Computed values

formula  symmetry  case  method  remark  result
MnCo2Ga  No. 225  on the lattice of MnCo2Sb  r2SCAN meta-GGA  doubtful  G_Hill 51.36 GPa; VRH-averaged elastic modulus E 115.3 GPa; C11 81.48 GPa; C12 35.70 GPa; C44 87.44 GPa; ν_H 0.123
CdHg3SeTe3  Pmm2  -  DFT (PBEsol)  doubtful  G_Hill 13.75 GPa; VRH-averaged elastic modulus E 37.36 GPa; ν_H 0.358; isotropic aggregate V_P 2.900 km s⁻¹; shear sound speed (polycrystalline) 1.363 km s⁻¹; θ_D^el 142.4 K